DFT results

InGaNSb (Pmm2, No. 25) was studied in DFT (PBE), where its ΔHf equals 0.12 eV/atom.
Within SevenNet-0 (machine-learned potential), Pd₈GeSi₇ (Cm, No. 8) (remark: doubtful: it relaxed to a cell whose proportions differ from the given one's by over 8%) is found to have a ΔHf of -0.54 eV/atom.